Simulation summary

Crystal  Space group  System  Functional  Remark  Result
BeHg2ZnTe4  Pmm2  -  r2SCAN meta-GGA  -  mean electron effective mass 0.08 electron masses
Ba3SrHf2Se8  C2  -  r2SCAN meta-GGA  -  formation energy -2.0 eV per atom
Cu2InAlSeS3  P1  -  DFT (PBEsol)  -  volume 20 Å³ per atom
MgZrIrCo  F-43m  -  DFT (PBEsol)  without LO-TO splitting  highest zone-center phonon frequency 315 cm⁻¹
Nb2CuCS2  P3m1  at 10 GPa  AM05  -  density of states within about 0.2 eV of the Fermi level 0.274 states/eV per atom
HfTeCl2  R3m  -  r2SCAN meta-GGA  -  calculated smallest direct gap 2.013 eV
In3BN3P  P3m1  -  r2SCAN meta-GGA  -  density 5.987 g/cm³; mean distance to the nearest neighbour 1.989 Å; lattice constant a 3.450 Å; lattice constant c 11.52 Å; mean distance from the In site to its first shell of neighbours 2.148 Å
Mg3Rh2PdIn3  P-62m  -  HSE06 hybrid DFT  -  formation energy -0.6 eV per atom
In2Al3AsSb4  R3m  -  DFT (PBEsol)  without LO-TO splitting  highest zone-center phonon frequency 321 cm⁻¹
Cd2SSe  P-4m2  (110)-plane biaxial strain: +3%  evGW@r2SCAN  -  calculated band gap 1.7 eV
TiMo5  Cmmm  -  SevenNet-l3i5 (machine-learned potential)  without LO-TO splitting  highest zone-center phonon frequency 217 cm⁻¹
W3Rh  Pm-3n  -  DFT (PBEsol)  -  bulk modulus 316 GPa
hexagonal MnPtGa  P63/mmc  -  HSE06 hybrid DFT  -  lowest optical phonon at the zone centre (negative if imaginary) 66.15 cm⁻¹
BaSrMn2Sn2Sb2  Amm2  -  r2SCAN meta-GGA  -  formation energy -0.5 eV per atom
Mg2CoZn2Cu  C2/m  -  r2SCAN meta-GGA  -  mean distance from Zn to its 6 nearest neighbours 2.471 Å; mean distance from Cu to its 6 nearest neighbours 2.493 Å
RhNi2Al3  P4/mmm  -  PET-OMat-S (machine-learned potential)  -  formation energy -0.8 eV per atom
Sr6SiO8  Fm-3m  -  DFT (PBEsol)  -  mean electron effective mass 0.42 electron masses
vanadium aluminum carbide MAX phase  P63/mmc  (11-20)-plane biaxial strain: -1.5%  HSE06 hybrid DFT  without LO-TO splitting  highest zone-center phonon frequency 740 cm⁻¹
NbRh5  Cmmm  (001)-plane biaxial strain: +1.2%  HISS  -  density of states within about 0.2 eV of the Fermi level 0.439 states/eV per atom; energy relative to the unstrained cell 5.745 meV/atom; mean in-plane stress, positive in tension 5.488 GPa
NaYSSe  R3m  -  WC  -  volume 23 Å³ per atom
CdSc2In  C2/m  -  r2SCAN meta-GGA  -  volume 22 Å³ per atom
Li2TlGaTe4  I-4  -  GW (G0W0 from PBEsol)  -  calculated band gap 1.7 eV
Tl2TeS4  I4/m  -  PET-OMAD-S (machine-learned potential)  -  volume 27 Å³ per atom
GaAlNSb  Pmn21  -  vdW-DF-C09  doubtful: it includes the strain energy of another functional's geometry  formation energy -0.3 eV per atom